First-principles data

CsCl-type CoSi (#221), biaxial ε∥ = -2.25%, (001) plane by rSCAN -> net moment 0.38 μB per atom